Calculated properties

r2SCAN gives intermetallic Hf$_3$Zr$_4$Co$_2$ in No. 12 an ε$_2$ at 3 eV excluding the intraband (Drude) term of 16 and an ε$_2$ at 5 eV excluding the intraband (Drude) term of 8.2.
r2SCAN gives the scandium gallium antimonide Sc$_5$GaSb$_2$ in No. 140 an abs(C$_Q$) for Sb of 154 MHz and a highest Sb NQR frequency of 40.9 MHz.